1. Fe monomer on Pt(100): PBEsol (remark: the same calculation in r2SCAN+rVV10 missed its lab check on barriers) surface migration energy by the hopping mechanism, easiest direction 1.236 eV, E_exch, barrier for swapping with a top-layer atom 0.707 eV
2. monoclinic ZrO2 (P21/c), Ca on Zr's site next to Si on Zr's site, charge -1, spin 1/2, about C1 symmetry, nucleus: Ca with 7 O at 2.19 to 2.61 Å, part of the defect, 4.69 Å from the atom with the most spin: HSE06 (remark: this charge is never the stable one; the isotropic part lacks core polarization) principal ⁴³Ca hyperfine coupling smallest in magnitude -0.57 MHz, intermediate-magnitude principal value of the ⁴³Ca hyperfine tensor -0.59 MHz, ⁴³Ca hyperfine tensor eigenvalue of largest absolute value -2.29 MHz
3. CHCCCC adsorbed on Al/Ru-terminated RuAl(110): r²SCAN+rVV10//rev-vdW-DF2 (remark: the same calculation in rev-vdW-DF2 missed its lab check; the slab's lower magnetic state isn't used) formation energy relative to CH4(g) and H2(g) 7.71 eV
4. dissociative ionization of gaseous BCl2(NC4H8) into BCl(NC4H8) + Cl⁺ + 2 e⁻ by electron impact, ligand: pyrrolidino: r²SCAN-D4//ωB97X-D3(BJ) (remark: not checked against measurements) thermochemical threshold at 0 K 18.09 eV
5. Al(C2H5)3* on Al-terminated NiAl(100): RPBE//rev-vdW-DF2 (remark: the same calculation in rev-vdW-DF2 missed its lab check; some starts fell apart, so it may be short-lived) adsorption energy (negative values indicate binding) -0.19 eV, formation energy relative to Al(s), CH4(g) and H2(g) 4.77 eV
6. a bilayer of PtSSe (Se-Pt-S from the bottom) on PtSSe (S-Pt-Se from the bottom) with its upper layer shifted 1/6 of the cell's long diagonal from AbC CaB stacking, sites lettered from the bottom, anions in capitals, AbC AbC is at 1/3: r²SCAN+rVV10 (remark: not checked against measurements) relative energy with respect to AbC AbC stacking 50.02 meV per unit cell, interlayer distance between facing atomic planes 3.570 Å
7. gas-phase formation of ReHCl4 and BH2Cl from ReCl5 and BH3 via ligand exchange: r²SCAN-D4//ωB97X-D3(BJ) (remark: not checked against measurements; strong spin-orbit coupling is left out) enthalpy change of the reaction at 298 K -33.4 kJ mol⁻¹
8. W5Si3 (pentatungsten trisilicide) (I4/mcm, #140), O at a vacancy of W near W on Si's site, replacing one 8h Si atom: r2SCAN relaxation volume in a 192-site supercell 1.9 Å3, minimum interatomic distance between the defect atom and W 2.00 Å, Bader net charge of the oxygen atom forming the defect -1.20 e
9. the aqueous cleavage of the Si-O bond of Si(OH)3-OSiH3 (a cluster model of SiO2) by acid hydrolysis with H3O⁺, 4 further explicit waters, etchant at 1 mol/L, associative path: LC-ωPBE-D3(BJ)/SMD//B3LYP-D4 (remark: this method missed its lab check; in ωB97M-V/SMD it lies below a neighboring minimum, so is no barrier from that side; probably too high, as the hydronium must stay beside the bond) first transition-state free energy referenced to the reactants at infinite separation (silicon–oxygen bond formation, 25 °C) 66.6 kJ mol⁻¹, Gibbs free energy change from the isolated reactants to the second transition state (hydrogen transfer) at 25 °C 80.1 kJ mol⁻¹
10. Pt monomer on Nb(110): r²SCAN+rVV10 nearest-neighbor Nb distance at the lowest-energy site 2.54 Å, adatom height at the lowest-energy site, relative to the outermost atom of the clean surface 1.89 Å, QTAIM (Bader) charge at the minimum-energy site -1.02 e, abs(ms) of the adatom from Hirshfeld partitioning, lowest-energy adsorption site 0.00 μ_B
11. w-aluminum nitride, Zn_Al–Be_Al complex, charge -1, spin 1/2, about Cs symmetry, nucleus: Be with 4 N at 1.80 to 1.84 Å, part of the defect, 1.81 Å from the atom with the most spin: HSE06 smallest-magnitude principal ⁹Be hyperfine value 2.31 MHz, principal ⁹Be hyperfine coupling of middle magnitude 4.55 MHz, largest-magnitude principal ⁹Be hyperfine value 5.28 MHz
12. V_O + H near the interface of a-La2O3 on a-HfO2, 0.5 Å into the amorphous HfO2 from interface 1: HSE06 (remark: one site in one model; a metastable level; the glass itself may hold the carrier; this method missed its lab check) Et − Ev (+1/0), a-La2O3 4.34 eV, Et − Ev (0/-1), a-La2O3 4.15 eV